Task: estimate the PBE0-D3(BJ)//ωB97X-D3(BJ) result for the gas-phase ion-pair formation e⁻ + AsOI2 → AsOI⁺ + I⁻ + e⁻ (remark: not checked against measurements).
Answer: thermodynamic threshold (T = 0 K) 7.24 eV

Q: What does ωB97M-V//ωB97X-D3(BJ) give for F⁻ formation from gaseous S2F2 by electron-induced ion-pair dissociation, leaving SSF⁺ (parent molecule: disulfur difluoride) (remark: not checked against measurements)?
A: The thermodynamic threshold (T = 0 K) is 9.07 eV.

Task: estimate the PBE0-D3(BJ)//ωB97X-D3(BJ) result for the gas-phase dissociative electron attachment e⁻ + MoO2Cl2 → MoOCl2⁻ + O (remark: not checked against measurements).
Answer: thermodynamic threshold (T = 0 K) 3.89 eV

Q: What does B2GP-PLYP-D3(BJ)//ωB97X-D3(BJ) give for the ionizing collision of an electron with a free SnH3(NiPr2) molecule producing SnH2(NiPr2) + H⁺ + 2e (remark: not checked against measurements)?
A: The thermodynamic threshold (T = 0 K) is 16.47 eV.

Q: What does ωB97M-V//ωB97X-D3(BJ) give for the gas-phase ion-pair formation e⁻ + Cu(nacnac)(CO) → Cu(CO)⁻ (as loosely held pieces) + nacnac⁺ (rearranged) + e⁻ (nacnac: N,N'-dimethyl-2,4-pentanediiminato) (remark: not checked against measurements; a ground state's spin is unsure)?
A: The thermodynamic threshold (T = 0 K) is 7.97 eV.

Q: What does CCSD(T)//ωB97X-D3(BJ) give for dissociative attachment (e + Ga(SiH3) → SiH3⁻ + Ga, gas phase) (remark: not checked against measurements)?
A: The thermodynamic threshold (T = 0 K) is 0.87 eV.

Q: What does PBE0-D3(BJ)//ωB97X-D3(BJ) give for the gas-phase dissociative ionization e⁻ + CHF3 → CF3⁺ + H + 2 e⁻?
A: The thermodynamic threshold (T = 0 K) is 13.40 eV.

Q: What does CCSD(T)//ωB97X-D3(BJ) give for the gas-phase dissociative electron attachment e⁻ + MoFCl4 → MoCl4⁻ + F (remark: not checked against measurements; some of this molecule's thresholds have a large triples correction)?
A: The thermodynamic threshold (T = 0 K) is 0.49 eV.

Q: What does B2GP-PLYP-D3(BJ)//ωB97X-D3(BJ) give for the gas-phase dissociative electron attachment e⁻ + HfCl2(NMe2) → HfCl2⁻ + NMe2 (remark: not checked against measurements)?
A: The thermodynamic threshold (T = 0 K) is 2.86 eV.

Task: estimate the ωB97M-V//ωB97X-D3(BJ) result for the gas-phase dissociative electron attachment e⁻ + Al(allyl)3 → Al(allyl)2 + allyl⁻ (remark: not checked against measurements).
Answer: thermodynamic threshold (T = 0 K) 2.35 eV

Task: estimate the PBE0-D3(BJ)//ωB97X-D3(BJ) result for NbF5⁻ formation through loss of neutral AsH3 in DEA to gaseous NbF5(AsH3) (remark: not checked against measurements).
Answer: thermodynamic threshold (T = 0 K) -1.43 eV

Q: What does r2SCAN-D4//ωB97X-D3(BJ) give for the gas-phase dissociative ionization e⁻ + GaCl2(NC4H8) → GaCl2 + NC4H8⁺ (rearranged) + 2 e⁻ (ligand: pyrrolidino) (remark: not checked against measurements)?
A: The thermodynamic threshold (T = 0 K) is 8.22 eV.

Task: estimate the PBE0-D3(BJ)//ωB97X-D3(BJ) result for the gas-phase dissociative electron attachment e⁻ + PH(tBu) → P(tBu) + H⁻ (remark: not checked against measurements).
Answer: thermodynamic threshold (T = 0 K) 2.56 eV

Q: What does r2SCAN-D4//ωB97X-D3(BJ) give for the reaction CHF2OCH3(g) + e⁻ → CHF2(g) + OCH3⁻(g) (parent molecule: difluoromethyl methyl ether) (remark: not checked against measurements)?
A: The thermodynamic threshold (T = 0 K) is 2.57 eV.

Q: What does B2GP-PLYP-D3(BJ)//ωB97X-D3(BJ) give for the gas-phase dissociative ionization e⁻ + Si(SiH3)3 → Si(SiH3)2 + SiH3⁺ + 2 e⁻ (remark: not checked against measurements)?
A: The thermodynamic threshold (T = 0 K) is 10.73 eV.

Q: What does PBE0-D3(BJ)//ωB97X-D3(BJ) give for the gas-phase dissociative electron attachment e⁻ + AlH2(OEt) → AlH2⁻ + OEt (remark: not checked against measurements; a structure keeps a stray imaginary mode)?
A: The thermodynamic threshold (T = 0 K) is 3.63 eV.

Task: estimate the B2GP-PLYP-D3(BJ)//ωB97X-D3(BJ) result for RuCl2⁻ formation through loss of neutral NH2 in DEA to gaseous RuCl2(NH2) (remark: not checked against measurements).
Answer: thermodynamic threshold (T = 0 K) -0.36 eV

Q: What does ωB97M-V//ωB97X-D3(BJ) give for the gas-phase dissociative ionization e⁻ + SnCl(NMe2)2 → SnCl(NMe2) + NMe2⁺ + 2 e⁻ (remark: not checked against measurements; a ground state's spin is unsure; the ion is taken intact, though it has a lower isomer)?
A: The thermodynamic threshold (T = 0 K) is 9.47 eV.

Task: estimate the CCSD(T)//ωB97X-D3(BJ) result for the gas-phase dissociative electron attachment e⁻ + MgMe(OH) → Mg(OH) + CH3⁻ (remark: not checked against measurements).
Answer: thermodynamic threshold (T = 0 K) 2.69 eV

Task: estimate the ωB97M-V//ωB97X-D3(BJ) result for MoHCl3⁻ formation by electron attachment to gas-phase MoH2Cl3 with loss of a neutral hydrogen atom (remark: not checked against measurements).
Answer: thermodynamic threshold (T = 0 K) -0.70 eV

Q: What does PBE0-D3(BJ)//ωB97X-D3(BJ) give for the gas-phase ion-pair formation e⁻ + SbMe2(SMe) → SbMe(SMe)⁺ + CH3⁻ + e⁻ (remark: not checked against measurements)?
A: The thermodynamic threshold (T = 0 K) is 9.42 eV.

Q: What does r2SCAN-D4//ωB97X-D3(BJ) give for the ionizing collision of an electron with a free MnOBr2 molecule producing MnOBr + Br⁺ + 2e (remark: not checked against measurements)?
A: The thermodynamic threshold (T = 0 K) is 14.81 eV.

Q: What does r2SCAN-D4//ωB97X-D3(BJ) give for the gas-phase dissociative electron attachment e⁻ + GaH(NH3) → GaH⁻ + NH3 (remark: not checked against measurements)?
A: The thermodynamic threshold (T = 0 K) is 0.16 eV.

Task: estimate the ωB97M-V//ωB97X-D3(BJ) result for SbH(NCO)⁻ formation by electron attachment to gas-phase SbH2(NCO) with loss of a neutral hydrogen atom (remark: not checked against measurements).
Answer: thermodynamic threshold (T = 0 K) 0.89 eV

Task: estimate the B2GP-PLYP-D3(BJ)//ωB97X-D3(BJ) result for the gas-phase dissociative electron attachment e⁻ + ZnEt(NH2) → ZnEt + NH2⁻ (remark: not checked against measurements).
Answer: thermodynamic threshold (T = 0 K) 2.89 eV

Task: estimate the CCSD(T)//ωB97X-D3(BJ) result for the gas-phase dissociative ionization e⁻ + Al(iPr)Cl → AlCl⁺ + iPr + 2 e⁻ (remark: not checked against measurements).
Answer: thermodynamic threshold (T = 0 K) 10.29 eV

Task: estimate the B2GP-PLYP-D3(BJ)//ωB97X-D3(BJ) result for the gas-phase dissociative ionization e⁻ + Mo(MeCp) → Mo + MeCp⁺ + 2 e⁻ (remark: not checked against measurements; a ground state's spin is unsure).
Answer: thermodynamic threshold (T = 0 K) 10.25 eV

Task: estimate the r2SCAN-D4//ωB97X-D3(BJ) result for the reaction HfOBr(g) + e⁻ → HfO(g) + Br⁻(g) (remark: not checked against measurements).
Answer: thermodynamic threshold (T = 0 K) 0.80 eV

Task: estimate the B2GP-PLYP-D3(BJ)//ωB97X-D3(BJ) result for the gas-phase dissociative ionization e⁻ + SnClI2 → SnClI⁺ + I + 2 e⁻ (remark: not checked against measurements).
Answer: thermodynamic threshold (T = 0 K) 10.08 eV

Q: What does PBE0-D3(BJ)//ωB97X-D3(BJ) give for the gas-phase dissociative ionization e⁻ + In(hmds) → In⁺ + hmds + 2 e⁻ (hmds: bis(trimethylsilyl)amido) (remark: not checked against measurements)?
A: The thermodynamic threshold (T = 0 K) is 9.22 eV.

Q: What does PBE0-D3(BJ)//ωB97X-D3(BJ) give for the gas-phase dissociative ionization e⁻ + AlCl2(OEt) → AlCl2 + OEt⁺ (rearranged) + 2 e⁻ (remark: not checked against measurements)?
A: The thermodynamic threshold (T = 0 K) is 10.92 eV.

Q: What does r2SCAN-D4//ωB97X-D3(BJ) give for the gas-phase ion-pair formation e⁻ + (CF3)2CHOH → CF3CH(CF2)OH⁺ + F⁻ + e⁻ (parent molecule: hexafluoroisopropanol) (remark: not checked against measurements)?
A: The thermodynamic threshold (T = 0 K) is 10.23 eV.